Simulation summary

Compound & Case & Method & Remark & ¹⁷O C_Q [MHz] & Quadrupolar asymmetry \\
\hline
amorphous InGaZnO4 quenched at 270 K/ps & O atom (bonded to 1 In, 1 Ga and 1 Zn; 3.04 Å from the defect) at interstitial H (charge -1; as a hydroxyl; nearest metals Zn at 2.5 Å, In at 2.5 Å, In at 2.7 Å, Zn at 2.7 Å and Zn at 2.8 Å) & r²SCAN & such values missed their lab check; a learned potential made the glass; the structure isn't a minimum in HSE06; it may ionize in a larger cell; metals trap two of the electrons, and in HSE06 such forms are almost never as stable as charge +1; includes a lasting rearrangement of the glass & 4.85 & 0.47 \\